r²SCAN gives Bi2VZr3Hf3 (P-62m) a calculated band gap of 0.00 eV.

r²SCAN predicts that ordered ReS1.5Se0.5 (R3m) (remark: doubtful: it includes the strain energy of another functional's geometry) has a formation energy of -0.30 eV/atom.

AM05 gives Mn2FeRh2CoAl2 (P-4m2) a net magnetic moment of 0.88 μB/atom.

DD-RSH-CAM gives NbScCa2O6 (Fm-3m) a calculated band gap of 5.42 eV.